DFT results

| crystal | symmetry | case | theory | remark | binding energy (positive if they attract) [eV] |
|---|---|---|---|---|---|
| cubic Cu | Fm-3m | Ag-F pair (Ag on Cu's site and F on Cu's site), supercell of 108 sites, pair distance 4.14 Å, ideal sites 4.37 Å apart, 2 shared host neighbours | RPBE on rescaled r2SCAN geometries | the same calculation in r2SCAN missed its lab check on indium's pairs in Cu and Ag | -0.002 |